[r²SCAN+rVV10] m-ZrO2(-111) surface (P21/c phase), with water at a chemical potential of -1.0 eV from a free molecule's energy at 0 K, lowest termination found (remark: not checked against measurements): water coverage = 6.8 H2O per nm²
[r²SCAN+rVV10] m-Hf0.5Zr0.5O2(011) surface (P21/c phase), with water at a chemical potential of -1.5 eV from a free molecule's energy at 0 K, lowest termination found (remark: not checked against measurements): water coverage = 2.7 H2O per nm²
[r²SCAN+rVV10] the (001) surface of polar orthorhombic (Pca21) HfO2, polar axis c, with water at a chemical potential of -1.5 eV from a free molecule's energy at 0 K, lowest termination found, mean of both sides, with H⁺ taken off on the polarization's positive face and H⁺ added on its negative one (remark: not checked against measurements): water coverage = 7.6 H2O per nm²